We ran DD-PBE0 on HSE06 geometries on a defect pair of a substitutional As impurity at the N site and a substitutional Mn impurity at the Ga site in hexagonal GaN (charge +1, spin 3/2, about Cs symmetry, nucleus: Mn with 3 N at 1.89 to 1.90 Å and 1 As at 2.28 Å, part of the defect and with the most spin) (remark: not checked against measurements) and found that its quadrupole coupling eQVzz/h of ⁵⁵Mn is -74.1 MHz.